When a neutral Te-on-Ti antisite in a sheet of TiSTe (under +3% of biaxial strain in its plane, 36-atom cell) is calculated with r2SCAN+D3(BJ)-ATM (remark: doubtful), the electron affinity is 4.93 eV.